Calculated properties

[r²SCAN+rVV10] cubic PtSeSn (110) (P213): surface energy γ = 1.3 J/m2
[r²SCAN+rVV10] trigonal Pd2Pt (10-10) (P-3m1): surface energy γ = 2.2 J/m2
[r²SCAN+rVV10] Co2AlRh3Se2S6 (R-3m), (10-14) surface: surface energy γ = 1.3 J/m2
[r2SCAN] hexagonal BIr3LaSi (20-21) (P-6m2): surface energy γ = 1.6 J/m2
[r2SCAN] Ta9WGa6C2 (P312), (21-30) surface: surface energy γ = 2.5 J/m2
[r2SCAN] rhombohedral F6Na2Ti (10-14) (R3): surface energy γ = 0.3 J/m2
[r²SCAN+rVV10] monoclinic AsBiInLa (101) (P21/m): surface energy γ = 0.7 J/m2
[r2SCAN] tetragonal FOY (111) (P-4): surface energy γ = 1.1 J/m2